formula & case & functional & remark & result \\
\hline
a-HfO$_2$ slab with 6.7 surface OH per nm² & full inhibitor layer of (3-aminopropyl)triethoxysilane (bound by APTES + H* → SiC7H18NO2* + C2H6O), inhibitor coverage 1.7 nm⁻² (molecules), 1.19 nm² cell & r²SCAN+rVV10 & one patch of a glass that a learned potential made & slab highest occupied molecular orbital (HOMO) energy, E − E$_{vac}$ -5.21 eV; lowest unoccupied state of the slab, referenced to vacuum -0.85 eV \\
amorphous Al2O3 with 7.2 OH per nm² & reaction [C8H17O3P]H* + MoO2Cl2 → [C8H17O3P]MoO2Cl* + HCl at a full inhibitor layer of octylphosphonic acid (bound by OctPO3H2 → OctPO3H2*; 4.5 per nm²), less one molecule per cell,, 1.11 nm² cell, gas at 10 Pa & transition-state theory on r²SCAN+rVV10 & not checked against measurements; a chelated product may be lower; from a constrained structure, not a true saddle; one patch of a glass that a learned potential made; the products lie above the transition state; the reference layer relaxed to a lower form; the slab has a lower form; with estimated vibrations & log10 of the site-normalized net reaction rate in s⁻¹ at 250 °C, with competing channels neglected 1.0; log10 of the site-normalized net reaction rate in s⁻¹ at 400 °C, with competing channels neglected 1.2; log10 of the site-normalized net reaction rate in s⁻¹ at 550 °C, with competing channels neglected 1.2 \\
methylated amorphous SiO$_2$ with 2.8 Si-CH$_3$/nm² and 1.4 OH/nm² (model of SiOCH) & reaction O-[C3H9Si]* + Cu(hfac)2 → O-Cu(hfac)* + [C3H9Si]hfac (Cu(hfac)2 = bis(hexafluoroacetylacetonato)copper) at a full inhibitor layer of (dimethylamino)trimethylsilane (bound by SiMe3(NMe2) + H* → SiC3H9* + C2H7N; 0.7 per nm²), 1.45 nm² supercell, gas pressure 10 Pa & transition-state theory on r²SCAN+rVV10 & not checked against measurements; an unconfirmed saddle; crowded by its periodic images; one patch of a glass that a learned potential made; the slab may have a lower form; with estimated vibrations & log10 of the site-normalized net reaction rate in s⁻¹ at 150 °C, with competing channels neglected -14.7; log10 of the site-normalized net reaction rate in s⁻¹ at 250 °C, with competing channels neglected -12.4; log10 of the site-normalized net reaction rate in s⁻¹ at 350 °C, with competing channels neglected -10.7 \\
clean (0001) surface of ruthenium & reaction [C6H5S]* + HfCp(NMe2)3 → NMe2* + [C6H5S]Hf(C5H5)(NMe2)2* (HfCp(NMe2)3 = (cyclopentadienyl)tris(dimethylamido)hafnium) at a full inhibitor layer of benzenethiol (bound by PhSH → C6H5S* + ½ H2; 1.9 per nm²), 1.57 nm² supercell, gas pressure 10 Pa & transition-state theory on rev-vdW-DF2//r²SCAN+rVV10 & not checked against measurements; an unconfirmed saddle; with estimated vibrations & common logarithm of the forward reaction rate coefficient (per second, from the adsorbed state) at 250 °C -11.7 \\
clean (110) surface of tungsten & reaction Mo(NtBu)2(NMe2)2 → Mo(NtBu)(NMe2)2* + NtBu* (Mo(NtBu)2(NMe2)2 = bis(tert-butylimido)bis(dimethylamido)molybdenum) at a full inhibitor layer of aniline (bound by aniline → C6H6N* + ½ H2; 2.7 per nm²), 1.48 nm² supercell, gas pressure 10 Pa & transition-state theory on optB88-vdW//r²SCAN+rVV10 & not checked against measurements; from a constrained structure, not a true saddle; the final products' energy is unknown; with estimated vibrations & log10 of the site-normalized net reaction rate in s⁻¹ at 150 °C, with competing channels neglected -51.4; log10 of the site-normalized net reaction rate in s⁻¹ at 250 °C, with competing channels neglected -42.8; log10 of the site-normalized net reaction rate in s⁻¹ at 350 °C, with competing channels neglected -37.0 \\
(0001)-oriented wurtzite ZnO with a hydroxyl-terminated surface carrying 5.6 bridged OH groups/nm² & bis(ethylcyclopentadienyl)ruthenium adsorbed on a full inhibitor layer of butanethiol (bound by BuSH + OH* → C4H9S* + H2O; 5.5 per nm²), 1.44 nm² supercell & r²SCAN+rVV10 & not checked against measurements; the polar slab has an unscreened field & molecular ΔE$_{ads}$ (negative for binding) -0.49 eV \\
clean TiN(100) surface & reaction C2H5* + H2 → C2H6 + H* at a full inhibitor layer of iodoethane (bound by EtI → C2H5* + I*; 1.7 per nm²), 1.78 nm² supercell & r²SCAN+rVV10 & - & d$_{TS}$(H–C) of the bond formed in the reaction 1.51 Å; H-H separation in the transition state, bond broken in the reaction 0.95 Å; C–Ti separation at the saddle point for the bond that breaks 2.32 Å; lower limit of the transition-state imaginary frequency 984 cm-1; ΔZPE‡ relative to the separated reactants 0.11 eV \\
amorphous MoO$_3$ with 4.1 OH/nm² (model of the native oxide on Mo) & reaction O-H* + Ru(tmm)(CO)3 → O-Ru(CO)3(tmm·H)* (Ru(tmm)(CO)3 = tricarbonyl(trimethylenemethane)ruthenium) at a full inhibitor layer of aniline (bound by aniline + OH* → C6H6N* + H2O; 2.7 per nm²), less one molecule per cell,, 1.46 nm² supercell & HSE06-D3(BJ)//r²SCAN+rVV10 & not checked against measurements; a structure isn't fully relaxed; one patch of a glass that a learned potential made & reaction energy before product desorption, relative to the separated reactants -0.49 eV \\
(110)-oriented Mo with a (2×1) superstructure of O in threefold hollows (one O per two surface Mo atoms) & MoCl5 adsorbed, 1.12 nm² supercell, gas pressure 10 Pa & transition-state theory on optB88-vdW//r²SCAN+rVV10 & not checked against measurements; includes a rearrangement of the surface; the adsorbed molecule has a nearly broken bond & log10(equilibrium coverage) of the molecularly adsorbed species at 250 °C, as a fraction of sites and with reactions neglected 0.0 \\
clean (111) surface of copper & reaction C4H9S* + H2O → Et2S + OH* at a full inhibitor layer of diethyl sulfide (bound by Et2S → C4H9S* + ½ H2; 2.7 per nm²), 1.48 nm² supercell & rev-vdW-DF2//r²SCAN+rVV10 & r2SCAN+rVV10 missed its lab check on layers' densities and losses & activation barrier from the adsorbed state 0.65 eV; apparent barrier (transition state vs. separated reactants) 0.30 eV; reaction energy before product desorption, relative to the separated reactants -0.77 eV; reaction energy from the separated reactants to the separated products 0.07 eV; ΔE$_{des}$ (gaseous product) 0.83 eV \\
OH-terminated wz-CoO(0001), 5.7 bridge-bonded OH per nm², a model for cobalt's native oxide & reaction [C4H9O3P]* + MoCl5 → Cl* + [C4H9O3P]MoCl4* at a full inhibitor layer of butylphosphonic acid (bound by BuPO3H2 → PC4H10O3* + H*; 2.8 per nm²), less one molecule per cell,, 1.40 nm² supercell, gas pressure 10 Pa & transition-state theory on HSE06-D3(BJ)//r²SCAN+rVV10 & not checked against measurements; a lower path may exist; an electron may have moved between the precursor and the surface; from a constrained structure, not a true saddle; in the adsorbed product the ligand only bridges to the surface; its electronic state is in doubt; the product can fall back, so it assumes a further step that takes 1 s; the reference layer relaxed to a lower form; the top may be a constrained point on the way into the layer; with estimated vibrations & log10 of the site-normalized net reaction rate in s⁻¹ at 250 °C, with competing channels neglected -2.2; log10 of the site-normalized net reaction rate in s⁻¹ at 400 °C, with competing channels neglected -0.1; log10 of the site-normalized net reaction rate in s⁻¹ at 550 °C, with competing channels neglected -2.3 \\
clean (111) surface of iridium & MoO2Cl2 adsorbed on a full inhibitor layer of (dimethylamino)trimethylsilane (bound by SiMe3(NMe2) → SiC5H14N* + ½ H2; 1.9 per nm²), less one molecule per cell,, 1.59 nm² supercell, gas pressure 10 Pa & transition-state theory on rev-vdW-DF2//r²SCAN+rVV10 & not checked against measurements; with estimated vibrations & log10(equilibrium coverage) of the molecularly adsorbed species at 400 °C, as a fraction of sites and with reactions neglected 0.0 \\